Calculated properties

cubic TiNbMoCu [F-43m, no. 216], +0.5% biaxial strain in the (001) plane
functional: r2SCAN
density ρ: 8.006 g/cm³
average nearest-neighbor distance: 2.725 angstrom
shortest Nb–neighbor distance in the first coordination shell: 2.725 angstrom
longest Nb–X distance (X = first-shell neighbor): 2.725 angstrom
strain component in the direction normal to (001): -0.678 %

Ra2Mg4Se5S [C2]
functional: HSE06
density ρ: 5.080 g/cm³
average nearest-neighbor distance: 2.723 angstrom
unit cell dimension a: 6.954 angstrom
cell length b: 13.57 angstrom
unit cell dimension c: 6.954 angstrom
∠(a, c) of the conventional cell: 103.5 deg

hexagonal Ti₆BAs₂ [P-62m, no. 189]
functional: r2SCAN
density ρ: 5.591 g/cm³
average nearest-neighbor distance: 2.502 angstrom
unit cell dimension a: 6.691 angstrom
unit cell dimension c: 3.430 angstrom
avg. NN distance at the As site (9 neighbors): 2.657 angstrom

tetragonal Cr₄IrRh₃ [I4/mmm, no. 139]
functional: r2SCAN
density ρ: 11.61 g/cm³
average nearest-neighbor distance: 2.610 angstrom
unit cell dimension a: 5.264 angstrom
unit cell dimension c: 7.318 angstrom
average bond length from Rh to its 12 closest atoms: 2.617 angstrom
average bond length from Ir to its 12 closest atoms: 2.617 angstrom

rhombohedral Cu₂Ni₃Sn₂ [R-3m, no. 166]
functional: r2SCAN
density ρ: 9.287 g/cm³
average nearest-neighbor distance: 2.489 angstrom
unit cell dimension a: 4.228 angstrom
unit cell dimension c: 18.73 angstrom
avg. NN distance at the Cu site (11 neighbors): 2.698 angstrom

triclinic Ga₂Sb₂TeS₃Se₂ [P1, no. 1]
functional: HSE06
density ρ: 4.232 g/cm³
average nearest-neighbor distance: 2.377 angstrom
unit cell dimension a: 6.520 angstrom
cell length b: 7.188 angstrom
unit cell dimension c: 7.732 angstrom
avg. NN distance at the Sb site (4 neighbors): 2.796 angstrom

monoclinic Sc₃TlIn₂Te₆ [C2/m, no. 12]
functional: r2SCAN
density ρ: 5.917 g/cm³
average nearest-neighbor distance: 3.057 angstrom
unit cell dimension a: 7.348 angstrom
cell length b: 12.73 angstrom
unit cell dimension c: 8.375 angstrom
∠(a, c) of the conventional cell: 107.0 deg

PdPt3Ni4Ge2Si2 [I4mm]
functional: r2SCAN
density ρ: 11.92 g/cm³
average nearest-neighbor distance: 2.342 angstrom
unit cell dimension a: 5.075 angstrom
unit cell dimension c: 12.20 angstrom
average bond length from Pt to its 13 closest atoms: 2.817 angstrom
average bond length from Pd to its 13 closest atoms: 2.784 angstrom

cubic YPdP [F-43m, no. 216]
functional: r2SCAN
density ρ: 6.194 g/cm³
average nearest-neighbor distance: 2.701 angstrom
unit cell dimension a: 6.238 angstrom
avg. NN distance at the P site (4 neighbors): 2.701 angstrom

Y2RuSi [Amm2]
functional: r2SCAN
density ρ: 5.815 g/cm³
average nearest-neighbor distance: 2.694 angstrom
unit cell dimension a: 3.796 angstrom
cell length b: 4.258 angstrom
unit cell dimension c: 10.84 angstrom
avg. NN distance at the Ru site (2 neighbors): 2.434 angstrom

tetragonal Ta₄RuCo [I422, no. 97]
functional: PBEsol
density ρ: 15.33 g/cm³
average nearest-neighbor distance: 2.603 angstrom
unit cell dimension a: 6.137 angstrom
unit cell dimension c: 5.084 angstrom
avg. NN distance at the Ru site (10 neighbors): 2.615 angstrom

trigonal MgZn₃Te₄ [P3m1, no. 156]
functional: r2SCAN
density ρ: 5.086 g/cm³
average nearest-neighbor distance: 2.664 angstrom
unit cell dimension a: 4.372 angstrom
unit cell dimension c: 14.42 angstrom
avg. NN distance at the Te site (4 neighbors): 2.687 angstrom

rhombohedral RbIrS₂ [R3m, no. 160]
functional: r2SCAN
density ρ: 6.663 g/cm³
average nearest-neighbor distance: 2.615 angstrom
unit cell dimension a: 3.720 angstrom
unit cell dimension c: 21.32 angstrom
avg. NN distance at the Rb site (16 neighbors): 3.607 angstrom

trigonal TiMoGeC₃ [P3m1, no. 156]
functional: r2SCAN
density ρ: 5.525 g/cm³
average nearest-neighbor distance: 2.006 angstrom
unit cell dimension a: 3.345 angstrom
avg. NN distance at the Ge site (4 neighbors): 2.023 angstrom

tetragonal Cu₂ZnSnS₄ [P-42c, no. 112]
functional: r2SCAN
density ρ: 4.601 g/cm³
average nearest-neighbor distance: 2.320 angstrom
unit cell dimension a: 5.414 angstrom
unit cell dimension c: 10.82 angstrom
shortest distance between tin and a neighbouring atom: 2.439 angstrom
experiment: Cu2ZnSnS4 (tetragonal, I-4): density 4.49 g/cm³ (directly measured density)

hexagonal La₂AuCuGe₂ [P-6m2, no. 187]
functional: r2SCAN
density ρ: 8.182 g/cm³
average nearest-neighbor distance: 2.779 angstrom
unit cell dimension a: 4.402 angstrom
unit cell dimension c: 8.266 angstrom
avg. NN distance at the Au site (3 neighbors): 2.542 angstrom

cubic Mo₃As [Pm-3n, no. 223]
functional: r2SCAN
density ρ: 10.01 g/cm³
average nearest-neighbor distance: 2.541 angstrom
unit cell dimension a: 4.937 angstrom
avg. NN distance at the Mo site (14 neighbors): 2.869 angstrom

monoclinic Ca₆Al₂N [C2/m, no. 12]
functional: PBEsol
density ρ: 2.136 g/cm³
average nearest-neighbor distance: 2.588 angstrom
unit cell dimension a: 12.06 angstrom
cell length b: 6.983 angstrom
unit cell dimension c: 6.987 angstrom
∠(a, c) of the conventional cell: 125.4 deg

trigonal CsRbCd₂As₂ [P-3m1, no. 164]
functional: HSE06
density ρ: 4.809 g/cm³
average nearest-neighbor distance: 3.048 angstrom
unit cell dimension a: 4.574 angstrom
unit cell dimension c: 11.30 angstrom
avg. NN distance at the Rb site (12 neighbors): 3.792 angstrom

orthorhombic InGa₂Sb₃ [Pmm2, no. 25]
functional: r2SCAN
density ρ: 5.554 g/cm³
average nearest-neighbor distance: 2.688 angstrom
unit cell dimension a: 4.434 angstrom
cell length b: 13.32 angstrom
unit cell dimension c: 6.270 angstrom
avg. NN distance at the Sb site (4 neighbors): 2.718 angstrom

cubic TiRh₃ [Pm-3m, no. 221], +1.5% uniaxial strain along [001]
functional: r2SCAN
density ρ: 10.56 g/cm³
average nearest-neighbor distance: 2.689 angstrom
shortest Ti–neighbor distance in the first coordination shell: 2.689 angstrom
longest Ti–X distance (X = first-shell neighbor): 2.715 angstrom
mean transverse normal strain: -0.478 %
experiment: unstrained TiRh3 (Pm-3m): density 10.51 g/cm³

tetragonal MgCu₂PbTe₄ [I-42m, no. 121]
functional: r2SCAN
density ρ: 5.846 g/cm³
average nearest-neighbor distance: 2.655 angstrom
unit cell dimension a: 6.276 angstrom
unit cell dimension c: 12.53 angstrom
avg. NN distance at the Pb site (4 neighbors): 2.923 angstrom

rock-salt TiC [Fm-3m]
functional: r2SCAN
density ρ: 4.888 g/cm³
average nearest-neighbor distance: 2.166 angstrom
unit cell dimension a: 4.333 angstrom
avg. NN distance at the C site (2 neighbors): 2.166 angstrom
experiment: density 4.94 g/cm³ (cubic, single crystal, 298 K), a = 4.328 Å (face-centred cubic)

hexagonal LaScIn₄ [P6/mmm, no. 191]
functional: r2SCAN
density ρ: 6.946 g/cm³
average nearest-neighbor distance: 3.041 angstrom
unit cell dimension a: 4.964 angstrom
unit cell dimension c: 7.204 angstrom
avg. NN distance at the In site (3 neighbors): 2.866 angstrom